First-principles data

| crystal | space group | case | functional | remark | highest zone-center phonon frequency [cm-1] |
|---|---|---|---|---|---|
| Si2CN4 | Aea2 | +2.25% shear strain between [001] and [100] | r²SCAN+D3(BJ)-ATM | without LO-TO splitting | 2339 |